Computed values

r2SCAN+D4 run on ZrTe2S (space group P21/m), (001) surface finished: WF = 4.80 eV
DFT (r2SCAN) run on tetragonal ScMnCo₄Al₂ (110) surface (space group I4₁/amd) finished: WF = 4.32 eV
DFT (r2SCAN) run on L21 Ni₂NbAl (211) surface, NM calculation finished: WF = 4.12 eV
DFT (r2SCAN) run on cubic TaFeAs (110) surface (space group F4̄3m), NM calculation finished: WF = 4.10 eV
DFT (r2SCAN) run on hexagonal TiC₈ (0001) surface (space group P6/mmm) finished: WF = 3.46 eV
DFT (r2SCAN) run on Cu4In2Sn (space group Cmcm), (310) surface finished: WF = 4.32 eV
DFT (r2SCAN) run on NdCrB4 (space group Cmmm), (131) surface finished: WF = 3.68 eV
DFT (r2SCAN) run on cubic Ru₃Ge₄As₃ (211) surface (space group Im3̄m) finished: WF = 4.75 eV
DFT (r2SCAN) run on hexagonal Ru₂B (101̄1) surface (space group P6₃/mmc) finished: WF = 5.00 eV
DFT (r2SCAN) run on tetragonal La₃Ti₂Ge₄N₁₁ (100) surface (space group P4) finished: WF = 4.47 eV
r2SCAN+rVV10 run on monoclinic HfTeS (201̄) surface (space group P2/m) finished: WF = 4.94 eV
DFT (r2SCAN) run on hexagonal PdP (112̄1) surface (space group P6₃/mmc) finished: WF = 5.01 eV
DFT (r2SCAN) run on monoclinic In₈Sn₂O₁₅ (113) surface (space group C2/c) finished: WF = 3.85 eV
DFT (r2SCAN) run on hexagonal LaGa₂ (112̄2) surface (space group P6/mmm) finished: WF = 3.58 eV
DFT (r2SCAN) run on rhombohedral Mg₂AgB₃ (0001) surface (space group R3̄m) finished: WF = 4.10 eV
r2SCAN+rVV10 run on trigonal SbTe₂ (0001) surface (space group P3̄m1) finished: WF = 5.20 eV
r2SCAN+rVV10 run on Ti2CTe2 (space group R-3m), (0001) surface finished: WF = 4.61 eV
DFT (r2SCAN) run on monoclinic Sc₄SbSeBr₄ (001) surface (space group P2/m) finished: WF = 3.85 eV
DFT (r2SCAN) run on tetragonal ScTiAu₄ (110) surface (space group P4/mmm) finished: WF = 4.44 eV
DFT (PBEsol) run on tetragonal ScTiRu₂ (101) surface (space group P4/mmm) finished: WF = 3.91 eV
r2SCAN+rVV10 run on orthorhombic Ir₂GeTe (110) surface (space group Pmc2₁) finished: WF = 4.66 eV
DFT (r2SCAN) run on Na4Pd2O (space group P4/nmm), (111) surface finished: WF = 2.62 eV
DFT (r2SCAN) run on orthorhombic TaReB (102) surface (space group Pmma) finished: WF = 4.62 eV
DFT (r2SCAN) run on tetragonal Co₅Ge₂B (321) surface (space group I4/mcm) finished: WF = 4.63 eV